DFT results

crystal  symmetry  system  method  remark  ΔE$_B$(Be 1s) relative to the perfect crystal [eV]
wurtzite BeO  P6$_3$mc  missing O atom paired with H at an interstitial site, charge -3, atom: Be with 1 H at 1.33 Å, 1 O at 1.80 Å and 4 Be at 1.89 to 2.04 Å, 1.3 Å from the defect  r²SCAN ΔSCF  such values missed their lab check, which had only other elements  -5.74